Computed values

Within HSE06, the In_Mg defect in MgZrCo4 (space group F-43m) (1 out of 4) (remark: doubtful) is found to have a net spin magnetic moment per cell of 25.12 Bohr magnetons.